Nb2V5Mo5 in C2/m, monoclinic; r2SCAN meta-GGA; electric field gradient V_zz at Nb 1.75 ×10²¹ V/m²; electric field gradient asymmetry η at the niobium nucleus 0.83; magnitude of C_Q(Nb) 13.6 MHz; highest-frequency Nb NQR line 2.13 MHz
NiRhPt2 in P4/mmm; r2SCAN meta-GGA; electric field gradient V_zz at Ni 1.04 ×10²¹ V/m²; electric field gradient asymmetry η at the nickel nucleus 0.00; magnitude of C_Q(Ni) 4.08 MHz; highest-frequency Ni NQR line 2.04 MHz; electric field gradient V_zz at Rh -1.14 ×10²¹ V/m²; electric field gradient asymmetry η at the rhodium nucleus 0.00
ZnSe2O5 in C2/c; r2SCAN meta-GGA; electric field gradient V_zz at Zn -1.06 ×10²¹ V/m²; electric field gradient asymmetry η at the zinc nucleus 0.42; magnitude of C_Q(Zn) 3.11 MHz; highest-frequency Zn NQR line 0.905 MHz; electric field gradient V_zz at Se -37.5 ×10²¹ V/m²; electric field gradient asymmetry η at the selenium nucleus 0.48
C8H24Cl2CuN4O8 in P-1, triclinic; r2SCAN+rVV10; electric field gradient V_zz at Cu 5.30 ×10²¹ V/m²; electric field gradient asymmetry η at the copper nucleus 0.75; magnitude of C_Q(Cu) 28.2 MHz; highest-frequency Cu NQR line 15.4 MHz; electric field gradient V_zz at Cl 0.52 ×10²¹ V/m²; electric field gradient asymmetry η at the chlorine nucleus 1
MgPt6Ga8 in R-3, rhombohedral; r2SCAN meta-GGA; electric field gradient V_zz at Mg 2.63 ×10²¹ V/m²; electric field gradient asymmetry η at the magnesium nucleus 0.00; magnitude of C_Q(Mg) 12.7 MHz; highest-frequency Mg NQR line 3.80 MHz
Sr2MgPd2Al in Ibam; r2SCAN meta-GGA; electric field gradient V_zz at Sr 2.19 ×10²¹ V/m²; electric field gradient asymmetry η at the strontium nucleus 0.08; magnitude of C_Q(Sr) 16.2 MHz; highest-frequency Sr NQR line 2.70 MHz; electric field gradient V_zz at Mg -0.40 ×10²¹ V/m²; electric field gradient asymmetry η at the magnesium nucleus 0.91
La4TiO4Se4 in C2/m, monoclinic; r2SCAN meta-GGA; electric field gradient V_zz at Ti -14.2 ×10²¹ V/m²; electric field gradient asymmetry η at the titanium nucleus 0.00; magnitude of C_Q(Ti) 84.6 MHz; highest-frequency Ti NQR line 18.1 MHz
C12H14AgN7O3 in C2/c, monoclinic; r2SCAN+rVV10; electric field gradient V_zz at Ag -18.2 ×10²¹ V/m²; electric field gradient asymmetry η at the silver nucleus 0.67